Calculated properties

We ran DFT-HSE06 on an In atom (bonded to 6 O at 2.07 to 2.43 Å; bonded to the added O; 5.6 Å into the amorphous InGa3Zn2O8 from the other interface) at interstitial O (charge 0; 6.4 Å into the amorphous InGa3Zn2O8 from the interface) in a stack of amorphous InGa3Zn2O8 capped with amorphous Al2O3 (remark: one small model of the interface; includes a wider rearrangement of the stack; atoms move off their sites) and found that its IAO partial charge on In in the ground state is 1.24 e.
We ran DFT-HSE06 on an In atom (bonded to 6 O at 2.03 to 2.27 Å; bonded to the added O; 4.6 Å into the amorphous InGaZnO4 from the interface) at interstitial O (charge -2; 3.6 Å into the amorphous InGaZnO4 from the interface) in a stack of amorphous InGaZnO4 capped with amorphous SiO2 (remark: one small model of the interface; includes a wider rearrangement of the stack) and found that its IAO partial charge on In in the ground state is 1.15 e.